Computed values

At the r2SCAN+rVV10 level, a tetragonal Cu₂HgSiTe₄ (001)/orthorhombic CaNb₂O₄ (100) junction shows a W_sep of 1.13 J/m^2, a shortest nearest-neighbor distance across the interface of 2.67 Å and an interface dipole of 0.71 eV.